First-principles data

Fe2O4V (space group C2/m) | r2SCAN+U | fully spin-polarised energy range at the top of the valence band: 0.31 eV | E_CBM(opposite spin) − E_CBM: 0.98 eV
CsF6SrTi (space group Imma) | r2SCAN+U | fully spin-polarised energy range at the top of the valence band: 3.89 eV | E_CBM(opposite spin) − E_CBM: 0.61 eV